Computed values

crystal	space group	case	theory	mean atomic volume [Å³ per atom]
CsInS2	I-4m2	-	WC	28.7
Ca₂Ti₂SnSiO₁₀	C2, #5	+1.5% biaxial strain in the (010) plane	r2SCAN meta-GGA	12.6
ordered Sc₀.₇₅Al₀.₂₅N	Pm3̄m, #221	at 8 GPa	GGA-PBEsol	10.2
zinc-blende BeSe	-	at 20 GPa	GGA-PBEsol	14.1